Computed values

formula  space group  system  method  remark  result
Sn2GeSi3N8  Pm  -  PBEsol  doubtful  harmonic average of the effective mass of holes over crystal directions 1.781 m_e
AlBN2  R3m  -  rSCAN  doubtful  harmonic average of the effective mass of holes over crystal directions 0.665 m_e
rhombohedral rubidium germanium iodide  R3m, rhombohedral  -  r2SCAN  -  harmonic average of the effective mass of holes over crystal directions 0.147 m_e
TiSnS4  P-3m1, trigonal  keeping the HfSnS4 lattice  PBE  -  harmonic average of the effective mass of holes over crystal directions 0.858 m_e
Rb2KVO8  I-42m, tetragonal  -  r2SCAN  doubtful  harmonic average of the effective mass of holes over crystal directions 4.476 m_e
Ba2YNbO6  Fm-3m  -  PBE  doubtful  harmonic average of the effective mass of holes over crystal directions 1.455 m_e
YScAlN3  C2/m  at 6 GPa  SCAN  -  harmonic average of the effective mass of holes over crystal directions 0.420 m_e
CaCdZn4O6  Cm, monoclinic  -  PBE  doubtful  harmonic average of the effective mass of holes over crystal directions 0.654 m_e
ordered Ge0.4Si0.6O2  C2, monoclinic  -  PBE  doubtful: it relaxed to a cell whose proportions differ from the given one's by over 8%  harmonic average of the effective mass of holes over crystal directions 2.100 m_e
ordered GaSe0.5S0.5  P3m1, trigonal  -  PBE+D3(BJ)  -  harmonic average of the effective mass of holes over crystal directions 0.312 m_e
ScTaO4  I-4m2  -  PBE  -  harmonic average of the effective mass of holes over crystal directions 1.880 m_e; Voigt–Reuss–Hill shear modulus 55.47 GPa; modulus of elasticity (Hill average) 149.9 GPa; C11 369.1 GPa; C12 97.13 GPa
K2CuAs  Cmcm, orthorhombic  under an applied pressure of 3 GPa  r2SCAN+D3(BJ)  -  harmonic average of the effective mass of holes over crystal directions 2.341 m_e
ordered Sn0.5Ge0.5Se  -  atomically thin sheet, under an in-plane biaxial strain of +4%  rev-vdW-DF2  doubtful  harmonic average of the effective mass of holes over crystal directions 0.539 m_e
GeSi2N4  R3m, rhombohedral  -  PBEsol  -  harmonic average of the effective mass of holes over crystal directions 0.843 m_e
GaAlO3  Cm, monoclinic  -  PBE+D3(BJ)  doubtful  harmonic average of the effective mass of holes over crystal directions 3.762 m_e
ordered Cd0.75Mg0.25S0.5Se0.5  Cmm2, orthorhombic  -  PBE  -  harmonic average of the effective mass of holes over crystal directions 0.325 m_e
LaBiAl2O6  I-42m, tetragonal  -  LDA  doubtful  harmonic average of the effective mass of holes over crystal directions 1.343 m_e
Mg4HfSiO8  C2/m, monoclinic  under an applied pressure of 8 GPa  r2SCAN  doubtful  harmonic average of the effective mass of holes over crystal directions 3.231 m_e
Pb2BiTaO6  I4/m  -  PBEsol  -  harmonic average of the effective mass of holes over crystal directions 0.466 m_e
Si2GeO6  C222, orthorhombic  +0.8% equibiaxial strain in (001)  BLYP  doubtful  harmonic average of the effective mass of holes over crystal directions 2.774 m_e
Pb2TiSnO6  P4mm  -3.6% uniaxial strain along [001], other dimensions held  PBE  -  harmonic average of the effective mass of holes over crystal directions 0.534 m_e
ordered W0.5Mo0.5S2  Pm, monoclinic  +1.5% equibiaxial strain in (001)  rev-vdW-DF2  -  harmonic average of the effective mass of holes over crystal directions 0.659 m_e; E(ε) − E(0) 6.964 meV/atom; average in-plane stress (tensile positive) 4.044 GPa
BaPbTi2O6  I4mm, tetragonal  -0.8% equibiaxial strain in (001)  PBEsol  -  harmonic average of the effective mass of holes over crystal directions 0.828 m_e; E(ε) − E(0) 1.268 meV/atom; average in-plane stress (tensile positive) -1.878 GPa
ordered Zr0.8Hf0.2O2  Immm, orthorhombic  -  PBEsol  doubtful  harmonic average of the effective mass of holes over crystal directions 0.703 m_e
BaSrTi2O6  Fm-3m  +1.5% biaxial strain in the (001) plane  PBEsol  doubtful  harmonic average of the effective mass of holes over crystal directions 1.145 m_e
ordered Sr0.5Ca0.5Mg2Sb2  P2/m, monoclinic  -  PBEsol+U  -  harmonic average of the effective mass of holes over crystal directions 0.201 m_e
HfZr3S8  P1  -  PBE  -  harmonic average of the effective mass of holes over crystal directions 0.468 m_e
Ag5PS4Cl2  Amm2, orthorhombic  uniaxially strained by +2% along [001]  PBE+D3  -  harmonic average of the effective mass of holes over crystal directions 1.440 m_e
ordered MoSe1.25Te0.75  P3m1, trigonal  -  PBE+D3(BJ)  doubtful: the gap is so narrow that the bands may be inverted  harmonic average of the effective mass of holes over crystal directions 1.262 m_e
InF3 (indium fluoride)  Pm-3m, cubic  -2.4% equibiaxial strain in (001)  PBEsol  doubtful  harmonic average of the effective mass of holes over crystal directions 1.339 m_e
Bi3AlO6  Imm2, orthorhombic  -  r2SCAN+D3(BJ)-ATM  doubtful  harmonic average of the effective mass of holes over crystal directions 0.875 m_e
YAlO3  Cc  -  WC  doubtful  harmonic average of the effective mass of holes over crystal directions 2.548 m_e